First-principles data

HoMg2Cu9 (P6_3/mmc, No. 194) by DFT (r2SCAN) -> electronic density of states at the Fermi level N(EF) 0.38 per eV per atom